First-principles data

Fe3Pt4Zn (space group Pmmm)
functional: DFT (r2SCAN)
largest sphere-integrated spin magnetic moment: 3.37 Bohr magnetons

CrSe2 (space group P63/mmc)
functional: r2SCAN+rVV10
largest sphere-integrated spin magnetic moment: 2.17 Bohr magnetons